First-principles data

crystal  space group  case  method  remark  result
4H-SiC  P63mc  Mg on Si's site next to vanadium (V, which isn't a vacancy) on Si's site, 4H polytype, charge +1, spin 1, on the hexagonal site of Si and the quasi-cubic site of Si, about Cs symmetry, nucleus: V with 4 C at 1.82 to 1.97 Å, part of the defect, 3.82 Å from the atom with the most spin  HSE06  -  spin density integrated over the atom's Voronoi cell -0.016 electrons; d-projected spin magnetization within the atom's PAW sphere -0.015 electrons
Si  -  B-Se pair (B<sub>Si</sub>–Se<sub>Si</sub>), charge 0, spin 1/2, about Cs symmetry, nucleus: Si with 4 Si at 2.36 Å, 5.85 Å from the atom with the most spin, mean of 4 alike  PBEsol on HSE06 geometries  probably depends on the cell's size  spin density integrated over the atom's Voronoi cell 0.006 electrons